We ran r²SCAN+D3(BJ) on Be2Al2Si2P3N3 [P1] (remark: doubtful: it includes the strain energy of another functional's geometry) and found that its mixing energy relative to BeAlSiN₃ and BeAlSiP₃ in the Cc structure is 274.7 meV atom⁻¹.